compound; system; functional; remark; result
uncovered (110) face of tungsten; Zr atom (bonded to 4 N) of intact adsorbed Zr(NMe2)4, surface concentration Γ = 0.88 nm⁻²; r²SCAN+rVV10; at best metastable, as a reacted form is lower; "length of the shortest zirconium–nitrogen bond 2.09 Å; d_max(Zr–N) 2.21 Å; height above the topmost non-hydrogen atom of the adsorbate-free surface 2.7 Å"
hydroxylated hexagonal La2O3(0001), with 10.0 OH per nm²; "Zr atom (in C4H12N2Zr; bonded to 2 N, and to 3 O of the surface) of the adsorbed product of the step O-H* + O-Zr(NMe2)3* → (O)2Zr(NMe2)2* + HNMe2 (earlier: Zr(NMe2)4 binds at O-H and loses NMe2 as HNMe2), coverage 0.83 per nm²"; r²SCAN+rVV10; "one of several forms of this termination; the surface is metastable, as it has a lower form; the product may have lower forms"; "length of the shortest zirconium–nitrogen bond 2.12 Å; d_max(Zr–N) 2.19 Å; minimum Zr–O bond distance to the substrate 1.95 Å; d_max(Zr–O) to the surface 2.26 Å; height above the topmost non-hydrogen atom of the adsorbate-free surface 1.0 Å"
low-cristobalite SiO₂ (101) facet terminated by single silanols at 4.9/nm²; "Zr atom (in a molecule with no bond to the surface; bonded to 4 N) of intact adsorbed Zr(NMe2)4, surface concentration Γ = 0.61 nm⁻²"; r²SCAN+rVV10; at best metastable, as a reacted form is lower; "length of the shortest zirconium–nitrogen bond 2.02 Å; d_max(Zr–N) 2.12 Å; height above the topmost non-hydrogen atom of the adsorbate-free surface 2.9 Å"